Crystal & Symmetry & System & Functional & Remark & Result \\
\hline
IrCo$_{4}$ & C2/m & ε_[100] = -2.4%, uniaxial & r2SCAN & - & density of states within about 0.2 eV of the Fermi level 0.939 states/eV per atom; spin polarisation near the Fermi level -58.40 %; largest spin moment on one atom 1.891 μB \\
Ba$_{5}$Hg & C2/m & - & SOGGA & - & density of states within about 0.2 eV of the Fermi level 1.206 states/eV per atom \\
LaSiBi$_{2}$ & P4/mmm & same cell size and shape as LaGeBi$_{2}$ & r2SCAN & doubtful & density of states within about 0.2 eV of the Fermi level 0.639 states/eV per atom; mean Fermi velocity 6.831 10⁵ m/s \\
Mg$_{2}$Hf$_{4}$CN & P-3m1 & - & r2SCAN-L & - & density of states within about 0.2 eV of the Fermi level 0.490 states/eV per atom \\
NbAu$_{7}$ & Fm-3m & - & HISS & doubtful: a missing or small moment may come from starting with too little spin, or none & density of states within about 0.2 eV of the Fermi level 0.770 states/eV per atom \\
Ba$_{3}$BiAs$_{4}$ & Immm & ε_[001] = +1.5%, uniaxial & optB88-vdW & doubtful & density of states within about 0.2 eV of the Fermi level 0.372 states/eV per atom \\
Sc$_{4}$CP$_{2}$ & I4/mmm & - & r2SCAN & - & density of states within about 0.2 eV of the Fermi level 0.803 states/eV per atom; shear modulus (Hill average) 60.58 GPa; Young's modulus (Hill average) 152.3 GPa; elastic constant C11 224.8 GPa; elastic constant C12 15.78 GPa; elastic constant C13 57.44 GPa \\
BaPbNCl & Pmm2 & - & WC & - & density of states within about 0.2 eV of the Fermi level 0.278 states/eV per atom; mean Fermi velocity 3.769 10⁵ m/s \\
Sc$_{2}$GaSb & Cmcm & -3.6% strain along [001], no Poisson relaxation & HSEsol & - & density of states within about 0.2 eV of the Fermi level 0.374 states/eV per atom; energy relative to the unstrained cell 13.82 meV/atom; uniaxial stress, positive in tension -5.323 GPa \\
MgFeRh4Al2 & P4/mmm & - & r2SCAN+SOC & - & density of states within about 0.2 eV of the Fermi level 0.180 states/eV per atom; largest spin moment on one atom 3.386 μB; largest orbital moment on one atom, in size 0.049 μB \\
Ta2Ni3 & P4/nmm & +0.5% biaxial strain in the (001) plane & OFR2 & - & density of states within about 0.2 eV of the Fermi level 0.479 states/eV per atom \\
Cu$_{5}$Au$_{2}$Al & I4/mmm & same cell size and shape as Cu$_{5}$Zn$_{2}$Al & r2SCAN+SOC & - & density of states within about 0.2 eV of the Fermi level 0.269 states/eV per atom \\